DFT results

| Crystal | Space group | Case | Functional | Remark | Result |
|---|---|---|---|---|---|
| SnGeO4 | Cmmm | -1.2% biaxial strain in the (100) plane | evGW0@PBEsol | - | calculated smallest direct gap 3.414 eV |
| La2TiAlSe6 | #225 | - | r²SCAN | - | density 5.710 g/cm³; mean distance to the nearest neighbour 2.654 Å; lattice constant a 9.870 Å; mean distance from the Ti site to its 6 nearest neighbours 2.497 Å |
| In3GaAl6As6Sb4 | #5 | - | sX-LDA | - | calculated smallest direct gap 0.998 eV |
| CS2 | #205 | - | HISS | - | calculated smallest direct gap 4.531 eV; hole mass (harmonic mean over directions) 1.484 m_e |
| RbZrBr3 | #194 | - | rev-vdW-DF2 | - | density of states within about 0.2 eV of the Fermi level 0.572 states/eV per atom |
| Sr2Ni3Sb4 | #115 | - | r²SCAN | - | lattice constant a 4.417 Å; lattice constant c 10.68 Å; density 6.681 g/cm³; mean distance to the nearest neighbour 2.701 Å |
| MnPdP | #59 | spins up-up-down-down | r²SCAN | doubtful: it includes the strain energy of another functional's geometry | energy relative to the parallel start 140.4 meV per Mn atom |
| HfZnGa2 | #123 | - | GGA-PBEsol | - | lattice constant a 4.031 Å; lattice constant c 3.951 Å; density 9.915 g/cm³; mean distance to the nearest neighbour 2.822 Å |